Simulation summary

Task: estimate the DFT (r2SCAN) result for Sr₃IrCu (Pmmn).
Answer: states at the Fermi level per eV per atom of its element (Sr 4d) 0.22, states at the Fermi level per eV per atom of its element (Ir 5d) 0.19 and states at the Fermi level per eV per atom of its element (Cu 3d) 0.040

Q: What does DFT (r2SCAN) give for Ni₈RuPt₂ (P-1)?
A: The states at the Fermi level per eV per atom of its element (Ni 3d) is 1.02, the states at the Fermi level per eV per atom of its element (Ru 4d) is 0.83 and the states at the Fermi level per eV per atom of its element (Pt 5d) is 0.50.